Calculated properties

We ran r²SCAN on Mg2V8O15 (C2/c) and found that its average volume per atom is 9.9 A^3/atom. We ran r²SCAN+rVV10 on ordered CdSn0.5Si0.5P2 (I-4, tetragonal) and found that its average volume per atom is 23.1 A^3/atom.